Relaxed structures from a DFT study of these cases:
- an N vacancy with added H near the interface of SiO2 on the polar faces of GaN
- an N vacancy near the interface of SiO2 on the polar faces of GaN

They can include metastable forms and reference structures, such as a clean host or a free molecule. Learned potentials proposed many of the starting structures, and made any amorphous part.

A periodic cell (Ga79H6N74O73Si33, charge +2, net moment 1 μB), relaxed in HSE06:
265
Lattice="11.4786 0 0 -0.4415 11.4701 0 0.483 -0.349 25.1699" pbc="T T T"
N 8.441 7.221 0.473
N 2.344 8.779 0.554
N 9.391 4.19 0.695
N 3.219 5.724 0.742
N 5.391 8.011 0.699
N 4.583 11.119 0.656
N 1.911 0.403 0.792
N 1.019 3.448 0.843
N 6.248 4.893 0.759
N 0.123 6.47 0.756
N 10.726 9.554 0.8
N 10.328 1.177 0.868
N 7.204 1.929 0.901
N 7.709 10.347 0.85
N 4.112 2.707 1.001
Ga 10.253 7.732 1.25
Ga 8.021 5.44 1.255
Ga 1.88 7.056 1.336
Ga 7.187 8.543 1.327
Ga 4.057 9.346 1.283
Ga 1.065 10.031 1.304
Ga 6.754 0.121 1.399
Ga 3.708 0.87 1.393
Ga 8.994 2.428 1.413
Ga 11.13 4.723 1.375
Ga 4.992 6.2 1.395
Ga 0.592 1.659 1.451
Ga 5.884 3.187 1.524
Ga 2.765 3.981 1.46
Ga 9.464 10.876 1.462
N 10.243 7.768 3.246
N 11.142 4.713 3.332
N 8.056 5.495 3.258
N 4.973 6.253 3.334
N 1.886 7.026 3.307
N 7.179 8.527 3.282
N 4.091 9.312 3.273
N 1.018 10.056 3.284
N 6.745 0.121 3.357
N 3.668 0.883 3.358
N 0.587 1.666 3.388
N 8.952 2.435 3.374
N 5.865 3.192 3.443
N 2.76 3.974 3.394
N 9.415 10.837 3.394
Ga 0.106 6.511 3.92
Ga 8.502 7.258 3.935
Ga 5.407 8.043 3.942
Ga 10.738 9.534 3.936
Ga 1.899 0.362 3.96
Ga 10.289 1.163 3.992
Ga 7.191 1.901 4
Ga 4.082 2.676 4.006
Ga 0.989 3.459 3.997
Ga 9.371 4.234 3.958
Ga 6.31 4.995 3.978
Ga 3.205 5.764 3.982
Ga 2.337 8.803 3.952
Ga 7.633 10.313 3.952
Ga 4.54 11.075 3.976
N 1.884 0.373 5.916
N 10.275 1.159 5.948
N 7.164 1.913 5.944
N 0.978 3.459 5.943
N 9.364 4.242 5.927
N 6.292 5.001 5.936
N 3.209 5.764 5.936
N 0.107 6.511 5.904
N 8.498 7.274 5.914
N 5.41 8.039 5.92
N 2.332 8.805 5.923
N 10.735 9.547 5.901
N 7.622 10.319 5.914
N 4.531 11.08 5.942
N 4.072 2.69 5.962
Ga 6.743 0.124 6.549
Ga 3.638 0.888 6.548
Ga 0.58 1.657 6.543
Ga 8.93 2.442 6.517
Ga 2.74 3.985 6.549
Ga 1.87 7.025 6.549
Ga 10.266 7.785 6.543
Ga 7.172 8.549 6.547
Ga 9.401 10.817 6.516
Ga 5.852 3.214 6.55
Ga 11.135 4.733 6.555
Ga 8.04 5.503 6.575
Ga 4.97 6.261 6.584
Ga 4.09 9.3 6.576
Ga 1.006 10.074 6.564
N 6.743 0.131 8.514
N 3.632 0.901 8.507
N 0.59 1.647 8.505
N 8.901 2.447 8.457
N 5.842 3.235 8.514
N 2.709 4.003 8.495
N 11.119 4.72 8.542
N 1.856 7.024 8.51
N 10.25 7.798 8.524
N 7.173 8.559 8.527
N 1.012 10.085 8.538
N 9.41 10.815 8.469
N 8.019 5.511 8.569
N 4.966 6.257 8.568
N 4.093 9.298 8.566
Ga 10.252 1.168 8.987
Ga 4.045 2.725 9.045
Ga 7.146 1.933 9.112
Ga 0.981 3.425 9.135
Ga 9.331 4.201 9.108
Ga 0.094 6.529 9.134
Ga 8.491 7.297 9.108
Ga 7.656 10.346 9.133
Ga 4.527 11.121 9.106
Ga 1.898 0.383 9.206
Ga 6.261 4.984 9.247
Ga 3.18 5.761 9.187
Ga 5.438 8.024 9.185
Ga 2.297 8.784 9.16
Ga 10.737 9.571 9.178
N 10.21 1.209 10.869
N 3.992 2.774 10.933
N 7.104 1.939 11.071
N 9.302 4.195 11.094
N 3.177 5.762 11.119
N 0.045 6.503 11.092
O 8.406 7.298 11.084
N 2.325 8.767 11.132
N 7.724 10.365 11.087
N 4.512 11.132 11.093
N 0.905 3.382 11.168
N 5.463 8.051 11.209
N 10.797 9.586 11.157
N 1.931 0.407 11.273
N 6.263 4.974 11.333
Ga 11.08 4.714 11.433
Ga 4.086 9.33 11.448
Ga 9.519 10.93 11.626
Ga 6.763 0.145 11.685
Ga 3.735 1.045 11.707
Ga 0.424 1.542 11.676
Ga 8.888 2.376 11.658
Ga 5.715 3.106 11.705
Ga 2.706 3.978 11.778
Ga 8.066 5.478 11.824
Ga 4.884 6.275 11.921
Ga 1.841 6.976 11.855
Ga 7.19 8.677 11.87
Ga 1.079 10.057 11.928
Ga 10.328 7.818 11.97
O 10.948 0.34 13.146
O 4.834 1.942 13.152
H 2.672 3.874 13.306
O 8.964 5.949 13.349
O 8.921 1.986 13.431
H 1.603 6.861 13.368
O 6.238 11.267 13.429
O 7.447 8.917 13.649
O 4.771 6.433 13.729
O 1.452 9.81 13.7
Si 9.829 0.923 14.228
Si 7.119 10.33 14.382
Si 4.944 2.306 14.744
O 8.53 11.107 14.748
O 6.117 3.45 14.761
O 10.149 4.218 14.916
Si 9.26 5.561 14.876
O 3.023 8.008 14.946
Si 2.392 9.488 14.948
O 3.636 10.526 14.949
Si 3.911 6.663 15.064
O 3.522 2.848 15.285
O 2.863 5.428 15.284
O 10.6 1.665 15.436
O 7.85 5.304 15.643
O 10.175 6.716 15.624
O 5.44 1.12 15.693
O 0.983 3.489 15.677
O 6.185 10.182 15.711
Si 10.896 3.179 15.915
Si 2.516 3.967 15.878
Si 6.899 4.046 16.05
Si 4.808 11.008 15.965
O 4.862 6.823 16.395
O 1.604 9.66 16.368
O 7.831 2.941 16.766
O 8.971 8.716 16.751
O 10.658 10.563 16.848
Si 9.989 7.496 17.013
O 5.772 4.507 17.105
O 10.308 3.337 17.438
O 2.679 4.056 17.46
Si 0.501 9.877 17.469
Si 9.241 10.115 17.522
O 4.311 10.814 17.48
Si 5.363 5.969 17.679
O 8.044 11.141 17.735
O 0.022 8.096 17.824
Si 8.799 3.146 18.061
O 9.423 6.502 18.095
O 6.707 6.525 18.43
O 4.141 5.821 18.74
O 0.937 10.739 18.739
Si 2.794 4.909 18.801
O 8.3 4.418 18.935
O 1.471 5.896 18.945
Si 4.857 -0.123 19.003
O 8.615 1.882 19.035
Si 8.15 6.023 18.985
O 9.709 9.633 18.999
Si 7.973 0.405 19.125
O 6.391 0.329 19.245
O 3.98 1.233 19.201
Si 0.782 7.297 19.33
O 1.916 8.345 19.716
O 2.893 3.76 19.915
O 3.931 10.086 19.916
Si 1.224 -0.057 20.247
Si 3.178 2.198 20.25
O 1.714 1.471 20.333
O 8.446 6.673 20.43
O 11.077 7.126 20.414
O 8.143 11.12 20.421
Si 9.511 10.283 20.473
O 11.172 -0.17 20.735
Si 2.754 9.343 20.755
Si 9.666 7.386 21.229
O 1.699 10.492 21.184
O 9.482 8.98 21.401
O 4.067 2.304 21.582
O 3.162 8.507 22.053
O 5.307 0.112 22.389
Si 4.825 1.578 22.799
O 9.579 6.806 22.75
O 5.493 8.993 23.45
O 4.982 4.718 23.489
O 11.036 4.699 23.53
O 1.144 0.731 23.583
O 9.922 2.267 23.591
O 6.019 2.361 23.563
O 8.383 4.443 23.648
O 2.32 4.993 23.59
O 6.888 6.598 23.635
O 1.255 7.653 23.578
Si 2.646 8.466 23.663
O 7.707 -0.25 23.844
O 8.18 8.647 23.793
O 2.473 10.109 23.803
O 9.823 10.629 23.793
Ga 5.51 10.744 23.839
O 3.644 1.244 23.919
O 4.076 7.05 23.868
Si 8.464 7.066 23.909
Si 9.824 3.797 24.041
Ga 6.608 4.082 23.976
Ga 0.793 5.924 23.975
Ga 10.892 0.835 24.064
Si 3.736 5.412 24.134
Si 5.667 7.596 24.118
Si 2.482 0.145 24.192
Si 8.373 10.167 24.253
H 7.642 1.542 25.047
H 1.547 3.103 24.991
H 11.158 9.294 24.952
H 4.639 2.357 25.155

A periodic cell (Ga79H6N75O73Si33), relaxed in r2SCAN:
266
Lattice="11.4786 0 0 -0.4415 11.4701 0 0.483 -0.349 25.1699" pbc="T T T"
N 8.441 7.216 0.454
N 2.343 8.776 0.535
N 4.582 11.118 0.645
N 9.388 4.181 0.678
N 6.249 4.886 0.744
N 3.218 5.718 0.726
N 0.122 6.466 0.736
N 5.391 8.007 0.684
N 1.908 0.402 0.779
N 1.016 3.439 0.825
N 10.725 9.552 0.785
N 7.708 10.347 0.83
N 10.326 1.17 0.853
N 7.204 1.923 0.888
N 4.114 2.702 0.99
Ga 10.252 7.729 1.244
Ga 8.021 5.437 1.253
Ga 1.879 7.052 1.329
Ga 7.189 8.54 1.322
Ga 4.055 9.341 1.28
Ga 1.065 10.028 1.301
Ga 6.754 0.116 1.403
Ga 3.704 0.866 1.397
Ga 8.994 2.42 1.413
Ga 11.129 4.718 1.365
Ga 4.993 6.195 1.39
Ga 0.588 1.652 1.453
Ga 5.886 3.182 1.524
Ga 2.762 3.974 1.45
Ga 9.461 10.872 1.463
N 8.055 5.486 3.242
N 10.241 7.763 3.232
N 11.141 4.704 3.315
N 4.974 6.245 3.322
N 1.886 7.022 3.293
N 7.18 8.523 3.271
N 4.09 9.309 3.262
N 1.014 10.054 3.274
N 6.745 0.113 3.352
N 3.662 0.876 3.356
N 0.582 1.656 3.383
N 8.953 2.423 3.366
N 5.863 3.181 3.437
N 2.756 3.965 3.377
N 9.413 10.832 3.389
Ga 0.103 6.503 3.922
Ga 8.5 7.249 3.939
Ga 5.407 8.037 3.944
Ga 10.735 9.528 3.946
Ga 1.892 0.355 3.981
Ga 10.287 1.155 4.017
Ga 7.192 1.894 4.013
Ga 4.076 2.669 4.016
Ga 0.987 3.449 4
Ga 9.369 4.224 3.962
Ga 6.312 4.987 3.986
Ga 3.204 5.753 3.98
Ga 2.334 8.802 3.955
Ga 7.633 10.306 3.969
Ga 4.538 11.07 3.986
N 1.873 0.365 5.933
N 7.165 1.903 5.947
N 0.974 3.444 5.931
N 9.358 4.228 5.911
N 6.292 4.989 5.93
N 3.209 5.747 5.92
N 0.105 6.5 5.887
N 8.493 7.26 5.899
N 5.41 8.034 5.907
N 2.328 8.811 5.915
N 10.732 9.539 5.899
N 7.625 10.31 5.92
N 4.53 11.077 5.941
N 10.274 1.148 5.966
N 4.06 2.68 5.962
Ga 1.876 7.02 6.536
Ga 6.744 0.115 6.575
Ga 3.632 0.878 6.572
Ga 0.576 1.66 6.592
Ga 8.929 2.44 6.554
Ga 5.844 3.202 6.565
Ga 2.724 3.975 6.576
Ga 11.128 4.715 6.56
Ga 8.044 5.491 6.603
Ga 4.969 6.254 6.587
Ga 10.258 7.773 6.555
Ga 7.176 8.533 6.571
Ga 4.092 9.294 6.59
Ga 0.993 10.064 6.599
Ga 9.404 10.803 6.557
N 6.743 0.121 8.526
N 3.618 0.883 8.521
N 0.584 1.661 8.549
N 8.904 2.443 8.482
N 5.821 3.209 8.508
N 2.679 3.991 8.514
N 11.11 4.699 8.503
N 4.965 6.254 8.545
N 1.884 7.026 8.466
N 10.25 7.776 8.501
N 7.178 8.544 8.524
N 9.419 10.791 8.506
N 8.019 5.489 8.56
N 4.096 9.296 8.561
N 0.987 10.074 8.575
Ga 10.245 1.155 9.037
Ga 7.144 1.929 9.14
Ga 4.02 2.715 9.071
Ga 0.118 6.494 9.084
Ga 4.525 11.114 9.137
Ga 0.934 3.458 9.246
Ga 9.351 4.209 9.188
Ga 6.253 4.967 9.244
Ga 3.182 5.755 9.184
Ga 8.496 7.272 9.202
Ga 5.445 8.015 9.203
Ga 2.303 8.776 9.172
Ga 10.722 9.509 9.249
Ga 7.653 10.323 9.172
Ga 1.88 0.379 9.25
N 10.205 1.17 10.912
N 3.948 2.75 10.952
N 0.165 6.49 10.953
N 7.095 1.932 11.086
N 9.309 4.193 11.135
N 3.184 5.754 11.1
N 8.474 7.273 11.139
N 2.338 8.784 11.13
N 7.709 10.355 11.113
N 4.512 11.132 11.121
N 6.199 4.938 11.243
N 5.465 8.045 11.214
N 1.899 0.39 11.305
N 0.841 3.44 11.281
N 10.758 9.452 11.287
Ga 4.102 9.321 11.483
Ga 6.774 0.139 11.718
Ga 3.721 1.032 11.742
Ga 0.406 1.567 11.724
Ga 8.886 2.395 11.691
Ga 5.694 3.107 11.706
Ga 9.51 10.882 11.678
Ga 2.68 3.992 11.806
Ga 11.015 4.862 11.808
Ga 7.997 5.481 11.811
Ga 1.849 6.973 11.816
Ga 10.279 7.543 11.813
Ga 4.893 6.253 11.897
Ga 7.26 8.595 11.877
Ga 1.053 10.019 11.953
O 10.94 0.281 13.189
O 4.866 1.964 13.17
O 10.396 6.111 13.168
H 2.755 3.944 13.331
H 1.651 6.902 13.329
O 8.876 1.901 13.441
O 6.239 11.267 13.466
O 8.009 5.63 13.587
O 4.74 6.431 13.7
O 7.503 8.931 13.663
O 1.442 9.808 13.724
Si 9.822 0.892 14.259
Si 7.128 10.318 14.406
Si 9.305 5.596 14.588
O 10.152 4.174 14.74
Si 5.021 2.366 14.757
O 6.21 3.485 14.752
O 8.527 11.093 14.837
O 3.631 10.59 14.935
O 3.074 8.053 14.965
Si 2.412 9.517 14.955
Si 3.937 6.686 15.057
O 3.59 2.907 15.297
O 2.869 5.479 15.341
O 10.622 1.668 15.426
O 10.157 6.754 15.541
O 1 3.51 15.603
O 5.483 1.155 15.705
O 6.17 10.165 15.725
Si 10.89 3.224 15.809
Si 2.525 3.989 15.861
O 8.143 5.243 15.895
Si 4.821 11.044 15.95
Si 7.039 4.081 16.035
O 4.923 6.849 16.365
O 1.639 9.698 16.386
O 7.807 2.844 16.783
O 8.92 8.706 16.756
O 10.653 10.538 16.815
Si 9.937 7.463 16.932
O 5.842 4.513 17.066
O 10.322 3.396 17.35
O 2.635 4.026 17.46
Si 0.5 9.87 17.46
Si 9.23 10.111 17.494
O 4.315 10.846 17.471
Si 5.418 5.963 17.632
O 8.034 11.142 17.721
O 0.044 8.122 17.811
Si 8.835 3.147 18.003
O 9.492 6.529 18.122
O 6.741 6.534 18.424
O 4.168 5.81 18.678
O 0.915 10.766 18.729
Si 2.805 4.924 18.765
O 8.337 4.407 18.913
O 1.496 5.93 18.926
Si 8.191 6.011 18.946
Si 4.875 -0.081 18.985
O 8.716 1.886 19.019
O 9.712 9.656 18.984
Si 7.997 0.441 19.101
O 6.405 0.401 19.231
O 3.975 1.264 19.188
Si 0.787 7.335 19.281
O 1.933 8.381 19.687
O 2.906 3.796 19.915
O 3.957 10.126 19.911
Si 1.219 -0.036 20.235
Si 3.172 2.227 20.235
O 1.706 1.499 20.328
O 8.473 6.646 20.418
O 11.109 7.161 20.41
O 8.137 11.135 20.41
Si 9.505 10.294 20.458
O 11.172 -0.164 20.75
Si 2.766 9.374 20.727
Si 9.681 7.39 21.201
O 1.715 10.525 21.172
O 9.466 8.984 21.384
O 4.065 2.313 21.574
O 3.169 8.523 22.029
O 5.291 0.099 22.375
O 9.599 6.812 22.737
Si 4.823 1.574 22.783
O 5.497 8.995 23.436
O 6.035 2.341 23.546
O 4.972 4.683 23.476
O 11.039 4.686 23.512
O 1.248 7.657 23.548
O 1.141 0.739 23.56
O 9.915 2.255 23.569
O 8.381 4.431 23.619
O 2.313 4.995 23.569
O 6.891 6.591 23.616
Si 2.64 8.474 23.631
O 7.708 -0.248 23.811
O 4.086 7.035 23.84
O 8.18 8.646 23.77
O 2.467 10.116 23.785
O 9.826 10.624 23.763
Ga 5.507 10.747 23.833
O 3.639 1.254 23.906
Si 8.473 7.065 23.887
Si 9.822 3.787 24.025
Ga 6.608 4.07 23.968
Ga 0.783 5.927 23.958
Ga 10.89 0.83 24.054
Si 3.733 5.401 24.119
Si 5.671 7.593 24.103
Si 2.477 0.152 24.18
Si 8.373 10.167 24.231
H 11.157 9.293 24.935
H 7.641 1.538 25.033
H 1.541 3.088 24.971
H 4.643 2.351 25.144

A periodic cell (Ga79H6N75O73Si33), relaxed in r2SCAN:
266
Lattice="11.4786 0 0 -0.4415 11.4701 0 0.483 -0.349 25.1699" pbc="T T T"
N 8.419 7.181 0.432
N 2.315 8.739 0.483
N 9.364 4.149 0.647
N 4.552 11.081 0.615
N 6.23 4.851 0.722
N 3.194 5.676 0.697
N 0.099 6.427 0.704
N 5.368 7.967 0.654
N 1.878 0.376 0.76
N 10.3 1.14 0.831
N 0.992 3.406 0.802
N 10.701 9.515 0.75
N 7.68 10.31 0.8
N 7.176 1.886 0.858
N 4.085 2.669 0.973
Ga 8 5.4 1.237
Ga 10.231 7.691 1.216
Ga 4.031 9.3 1.245
Ga 11.104 4.68 1.345
Ga 1.856 7.009 1.299
Ga 7.162 8.502 1.297
Ga 1.038 9.997 1.272
Ga 6.726 0.08 1.376
Ga 3.677 0.832 1.375
Ga 0.56 1.623 1.437
Ga 8.963 2.387 1.385
Ga 2.734 3.938 1.439
Ga 4.966 6.154 1.363
Ga 9.437 10.835 1.43
Ga 5.859 3.143 1.498
N 8.027 5.434 3.221
N 10.216 7.712 3.196
N 7.148 8.472 3.241
N 4.053 9.257 3.219
N 0.988 10.005 3.24
N 6.71 0.07 3.321
N 3.63 0.832 3.326
N 8.921 2.378 3.33
N 11.113 4.654 3.292
N 4.939 6.193 3.291
N 1.858 6.972 3.259
N 0.553 1.612 3.359
N 5.832 3.135 3.407
N 2.725 3.918 3.364
N 9.385 10.783 3.35
Ga 9.344 4.169 3.944
Ga 0.076 6.453 3.9
Ga 8.478 7.199 3.906
Ga 5.368 7.985 3.907
Ga 2.302 8.748 3.932
Ga 10.707 9.477 3.911
Ga 7.602 10.26 3.928
Ga 4.499 11.018 3.948
Ga 1.861 0.307 3.956
Ga 10.254 1.108 3.977
Ga 7.163 1.854 3.983
Ga 4.05 2.62 3.997
Ga 0.956 3.399 3.993
Ga 6.276 4.938 3.959
Ga 3.172 5.707 3.967
N 1.836 0.308 5.9
N 10.236 1.09 5.911
N 7.137 1.862 5.912
N 4.037 2.62 5.94
N 0.942 3.38 5.924
N 9.335 4.153 5.892
N 6.25 4.93 5.899
N 3.173 5.691 5.907
N 0.076 6.439 5.861
N 8.472 7.194 5.861
N 5.359 7.968 5.863
N 2.292 8.738 5.886
N 10.701 9.476 5.855
N 7.582 10.258 5.872
N 4.477 11.013 5.893
Ga 6.686 0.073 6.503
Ga 3.592 0.819 6.55
Ga 8.906 2.359 6.544
Ga 8.009 5.415 6.544
Ga 1.834 6.955 6.543
Ga 10.242 7.715 6.536
Ga 7.131 8.465 6.486
Ga 9.376 10.749 6.501
Ga 0.522 1.584 6.571
Ga 5.816 3.147 6.556
Ga 2.7 3.912 6.554
Ga 11.101 4.663 6.553
Ga 4.934 6.192 6.575
Ga 4.05 9.233 6.562
Ga 0.962 10.001 6.569
N 6.658 0.091 8.434
N 7.124 8.452 8.421
N 9.374 10.726 8.423
N 3.577 0.824 8.497
N 0.509 1.556 8.522
N 8.882 2.337 8.482
N 5.802 3.155 8.509
N 2.666 3.916 8.486
N 11.082 4.633 8.499
N 7.984 5.389 8.495
N 4.935 6.179 8.542
N 1.829 6.944 8.476
N 10.229 7.713 8.487
N 4.055 9.227 8.537
N 0.963 10.001 8.518
Ga 8.463 7.186 9.034
Ga 7.576 10.269 8.965
Ga 10.195 1.027 9.117
Ga 7.113 1.854 9.129
Ga 4.002 2.645 9.061
Ga 9.309 4.117 9.111
Ga 4.479 11.047 9.107
Ga 1.832 0.3 9.225
Ga 0.926 3.339 9.16
Ga 3.142 5.683 9.19
Ga 0.065 6.443 9.182
Ga 5.406 7.951 9.168
Ga 2.25 8.702 9.155
Ga 10.685 9.477 9.242
Ga 6.238 4.91 9.251
N 7.529 10.285 10.825
O 8.179 7.084 10.871
N 10.117 1.004 11.03
N 3.961 2.683 10.95
N 7.08 1.855 11.092
N 9.287 4.115 11.083
N 3.182 5.67 11.105
N 0.11 6.363 11.064
N 2.28 8.684 11.109
N 4.466 11.058 11.117
N 1.889 0.335 11.229
N 0.868 3.262 11.153
N 5.425 7.984 11.201
N 10.754 9.587 11.162
N 6.238 4.877 11.325
Ga 11.078 4.653 11.434
Ga 4.03 9.243 11.467
Ga 6.733 0.034 11.638
Ga 7.256 8.561 11.644
Ga 3.661 0.955 11.684
Ga 8.87 2.31 11.705
Ga 5.688 3.031 11.717
Ga 9.256 10.634 11.681
Ga 0.378 1.448 11.786
Ga 2.652 3.905 11.769
Ga 8.064 5.43 11.781
Ga 1.771 6.883 11.846
Ga 4.871 6.198 11.897
Ga 1.026 9.986 11.89
Ga 10.457 8.17 12.896
N 8.57 9.069 12.96
O 4.887 1.957 13.21
H 2.622 3.838 13.302
O 8.815 5.979 13.372
H 1.817 6.755 13.367
O 6.474 11.142 13.395
O 11.346 0.859 13.472
O 9.031 2.218 13.516
O 1.743 10.015 13.614
O 4.83 6.449 13.72
Si 10.025 1.24 14.335
O 7.934 9.021 14.281
Si 7.381 10.546 14.563
O 9.168 -0.059 14.849
Si 4.961 2.397 14.776
O 6.119 3.559 14.84
Si 9.194 5.689 14.892
O 3.09 8.083 14.931
Si 2.536 9.593 14.922
O 10.17 4.416 15.023
Si 3.971 6.733 15.041
O 3.836 10.555 15.03
O 3.522 2.917 15.315
O 2.925 5.516 15.339
O 10.077 6.891 15.628
O 10.532 1.917 15.721
O 5.483 1.25 15.771
O 0.995 3.69 15.831
O 7.831 5.421 15.75
Si 2.562 4.066 15.931
O 6.397 10.444 15.859
Si 4.944 11.133 16.046
Si 10.901 3.43 16.077
Si 6.898 4.146 16.131
O 1.684 9.773 16.329
O 4.925 6.932 16.378
O 7.841 3.064 16.884
O 8.966 8.875 16.886
O 10.734 10.667 16.87
Si 9.971 7.63 17.036
O 5.776 4.613 17.2
Si 0.595 9.981 17.446
O 2.806 4.129 17.513
O 10.307 3.646 17.603
Si 9.33 10.276 17.602
O 4.432 10.901 17.555
Si 5.389 6.11 17.691
O 8.613 -0.128 17.844
O 0.067 8.198 17.823
O 9.452 6.614 18.131
Si 8.801 3.332 18.175
O 6.722 6.709 18.436
O 1.025 10.843 18.733
Si 2.861 5.025 18.828
O 4.165 6 18.765
O 8.24 4.588 19.047
O 1.51 5.984 18.953
Si 8.15 6.196 19.013
Si 4.957 -0.039 19.072
O 9.813 9.78 19.074
Si 8.068 0.565 19.236
O 4.064 1.317 19.236
O 8.66 2.067 19.171
Si 0.815 7.396 19.311
O 6.483 0.431 19.357
O 1.95 8.45 19.705
O 2.998 3.885 19.962
O 4.023 10.142 19.952
Si 1.315 0.054 20.24
O 1.779 1.594 20.309
Si 3.251 2.305 20.258
O 8.447 6.891 20.442
O 11.116 7.21 20.409
O 8.692 -0.209 20.524
Si 9.614 10.408 20.553
O 11.281 -0.044 20.79
Si 2.811 9.417 20.759
Si 9.721 7.495 21.244
O 1.802 10.614 21.18
O 9.606 9.091 21.468
O 4.116 2.36 21.609
O 3.16 8.531 22.048
O 5.273 0.081 22.363
O 9.618 6.82 22.732
Si 4.83 1.556 22.801
O 5.488 8.957 23.408
O 1.117 0.764 23.55
O 9.874 2.231 23.536
O 4.956 4.624 23.453
O 11.021 4.649 23.474
O 2.299 4.96 23.532
O 1.217 7.618 23.506
O 6.049 2.296 23.573
O 8.368 4.427 23.586
O 6.881 6.56 23.583
Si 2.59 8.46 23.641
O 8.17 8.617 23.737
O 9.804 10.615 23.746
O 7.687 -0.284 23.775
O 4.083 6.981 23.809
O 2.379 10.097 23.772
Ga 5.489 10.707 23.814
O 3.621 1.226 23.89
Ga 0.768 5.885 23.931
Si 8.46 7.033 23.869
Ga 10.863 0.821 24.041
Si 9.8 3.763 23.997
Ga 6.601 4.044 23.957
Si 3.72 5.357 24.09
Si 5.652 7.552 24.073
Si 2.441 0.144 24.167
Si 8.352 10.138 24.206
H 1.52 3.051 24.949
H 11.135 9.253 24.901
H 7.606 1.505 25.004
H 4.61 2.328 25.129
